{"compound": "orthorhombic InBF4", "space_group": "Pmn2_1", "method": "r2SCAN shifted to the HSE06 gap", "refractive index in the long-wavelength limit": 1.57, "electronic dielectric constant": 2.46, "n(589 nm)": 1.60, "Δn (long-wavelength limit)": 0.011, "Δn at 589 nm": 0.015, "Abbe coefficient": 25}